Simulation summary

r2SCAN run on orthorhombic CaNi3Zn2 [Cmmm] finished: heat of formation = -0.3 eV atom⁻¹
r2SCAN run on hexagonal BaAlSn [P-6m2] finished: heat of formation = -0.6 eV atom⁻¹